DFT results

HSE gives a substitutional Ga atom in diamond (carbon) (most stable configuration of each charge state) (remark: a charge isn't stable at this strain) a change in formation energy at +2% biaxial strain in the (001) plane in the most favourable orientation (charge +1, Fermi level at the valence band top) of -936 meV. r2SCAN + Landauer transport predicts that W substituting for Co at the Σ11 (113)[1-10] symmetric tilt grain boundary in fluorite CoSi2 (1.07 solute atoms per nm²) (remark: this method missed its lab check on pure metals' clean boundaries; may not be converged) has a specific resistance added to the clean boundary's of -0.24 fΩ m², a specific resistance of 1.74 fΩ m², a mean electron reflection probability of 58.3 % and a Landauer conductance per area of 0.3342 ×10¹⁵ S/m². r2SCAN+rVV10//rev-vdW-DF2 gives the surface reaction C2H5_ads → CH3CH_ads + H_ads on single-crystal Ru(0001) (remark: the same calculation in rev-vdW-DF2 missed its lab check) an activation barrier from the adsorbed reactant of 0.23 eV. harmonic transition-state theory on rev-vdW-DF2 predicts that the conversion of adsorbed Al(C2H5)3Cl and adsorbed ScCl2 into adsorbed Al(C2H5)2Cl and adsorbed Sc(C2H5)Cl2 on Al/Sc-terminated Al3Sc(111) (remark: this method missed its lab check on barriers; the saddle is only one stage's, and another may be higher; DFT didn't follow the whole path) has a log10 of the forward rate constant in s⁻¹ (200 °C, per site at unit coverages) of 10.3, a log10 of the forward rate constant in s⁻¹ (300 °C, per site at unit coverages) of 10.6, a log10 of the forward rate constant in s⁻¹ (400 °C, per site at unit coverages) of 10.9 and a log10 of the backward rate constant in s⁻¹ (300 °C, per site at unit coverages) of 3.5. rev-vdW-DF2 predicts that PF adsorbed on the Ir (111) facet (remark: this method missed its lab check) has a formation energy (against HF(g), PH3(g) and H2(g)) of -2.70 eV. harmonic transition-state theory on rev-vdW-DF2 predicts that the elementary step Al(CH3)3* → Al(CH3)2* + CH3* on NiAl(110) with mixed Al/Ni termination (remark: this method missed its lab check on barriers) has a log10 of the forward rate constant in s⁻¹ (200 °C) of 11.9, a log10 of the forward rate constant in s⁻¹ (300 °C) of 12.1, a log10 of the forward rate constant in s⁻¹ (400 °C) of 12.2, a log10 of the backward rate constant in s⁻¹ (300 °C, per site at unit coverages) of 10.4 and a log10 of the reaction probability per collision from the gas (300 °C) of 0.0. DD-PBE0 gives substitutional F at the O site in a-InGaZnO with In:Ga:Zn = 3:1:1 (where the host O had one 1.91 Å bond to Zn and two bonds to In of 2.02 and 2.03 Å) (remark: a learned potential made the glass; not checked against measurements; one site in one model; the ion has left its site, so it's more like an interstitial near a neutral vacancy; includes a lasting rearrangement of the glass) a transition level below conduction band (+1/-1) of -0.83 eV. GGA-PBEsol gives the band of the torsion of OH bonded to Mo (one mode per cell) at the reacting site after the step O-MoCl4* + H2O + H2O → O-MoCl3(OH)* + HCl + H2O (earlier: MoCl5 binds at O-H and loses Cl as HCl) on (101) surface of α-cristobalite SiO2 with 4.9 Q³ silanols/nm² (lateral cell size 1.6 nm²) (remark: not checked against measurements; the product may have lower forms) an infrared intensity (per cell, field normal to the surface) of 63 km/mol. r²SCAN predicts that a substitutional Te impurity at the As site in CuAu-ordered GaAlAs2 in P-4m2 (ordered phase of the alloy) has a Bader charge of the Te atom (defect charge +1) of -1.04 e. r2SCAN+rVV10//rev-vdW-DF2 predicts that an adlayer of cod on Rh(211) (1.07 nm² cell, cod: 1,5-cyclooctadiene) (remark: not checked against measurements; a forced packing, past saturation; the slab's lower magnetic state isn't used) has a mean adsorption energy per adsorbate (negative if bound) (3.7 per nm²) of -1.32 eV. LC-ωPBE-D3(BJ)/SMD//B3LYP-D4 predicts that the aqueous reaction H3PO4 + [Si(OH)3(OGa(OH)3)]⁻ → [P(O)(OH)2(OGa(OH)3)]⁻ + Si(OH)4 (1 M undissociated species in pure water, implicit solvent only) (remark: checked against only a few measurements) has a Gibbs energy of reaction at 25 °C of -36.8 kJ/mol. harmonic transition-state theory on optB88-vdW//rev-vdW-DF2 gives dissociation of adsorbed SiCl2I2 into SiCl2I* and I* on Si-terminated t-MoSi2(112) (tetragonal) (remark: the same calculation in rev-vdW-DF2 missed its lab check on barriers; an adsorbate has partly split) a log10 of the forward rate constant in s⁻¹ (200 °C) of 11.3, a log10 of the forward rate constant in s⁻¹ (300 °C) of 11.6 and a log10 of the forward rate constant in s⁻¹ (400 °C) of 11.7.